Mg₄NiSn in Immm, (011) surface / the study of adsorption in HSE06 (starting from r²SCAN's structures) / adsorption energy of OH by HSE06: -1.63 eV
BiCaO₃ in P2₁/c, (113̄) surface / the study of adsorption in HSE06 (starting from r²SCAN's structures) (remark: at this coverage) / adsorption energy of OH by HSE06: 0.84 eV
Na2Sm2Ti3O10 in I4/mmm, (001) surface / the study of adsorption in HSE06 (starting from r²SCAN's structures) / adsorption energy of OH by HSE06: 2.35 eV
AgAl₃Lu₂ in R3̄m, (022̄1) surface / the study of adsorption in HSE06 (starting from r²SCAN's structures) / adsorption energy of OH by HSE06: -2.01 eV / adsorption energy of Cl by HSE06: -2.45 eV / adsorption energy of Cl less that of OH by HSE06: -0.44 eV
ilmenite-type O₃SnZn in R3̄, (0001) surface, slab: large / the study of adsorption in HSE06 (starting from r²SCAN's structures) / adsorption energy of OH by HSE06: 2.43 eV
rock-salt NiO, (100) surface, slab: large / the study of adsorption in HSE06 (starting from r²SCAN's structures) / adsorption energy of OH by HSE06: 1.94 eV
VO in Pmmn, (010) surface / the study of adsorption in HSE06 (starting from r²SCAN's structures) / adsorption energy of OH by HSE06: -1.00 eV
inverse spinel O₄SnZn₂ in Imma, (101) surface / the study of adsorption in HSE06 (starting from r²SCAN's structures) / adsorption energy of OH by HSE06: 1.23 eV
Ba₃Bi₂O₉Ru in P1̄, (011̄) surface / the study of adsorption in HSE06 (starting from r²SCAN's structures) / adsorption energy of OH by HSE06: 0.92 eV
maricite-type AgMgO₄V, (101) surface / the study of adsorption in HSE06 (starting from r²SCAN's structures) / adsorption energy of OH by HSE06: 1.37 eV
scheelite-type BaWO4 in I41/a, (001) surface / the study of adsorption in HSE06 (starting from r²SCAN's structures) / adsorption energy of OH by HSE06: 2.27 eV
Dy2Mo3O12 in P-421m, (201) surface / the study of adsorption in HSE06 (starting from r²SCAN's structures) / adsorption energy of OH by HSE06: 1.90 eV
AlGa₂InO₆ in P1̄, (100) surface, slab: large / the study of adsorption in HSE06 (starting from r²SCAN's structures) / adsorption energy of OH by HSE06: 2.39 eV
Al₂B₂BaO₇ in R32, (0001) surface / the study of adsorption in HSE06 (starting from r²SCAN's structures) (remark: at this coverage) / adsorption energy of OH by HSE06: 2.49 eV
BiMnO₅V in P1̄, (100) surface / the study of adsorption in HSE06 (starting from r²SCAN's structures) / adsorption energy of OH by HSE06: 0.68 eV
Ba3W2O9 in R-3c, (01-12) surface / the study of adsorption in HSE06 (starting from r²SCAN's structures) / adsorption energy of OH by HSE06: 2.16 eV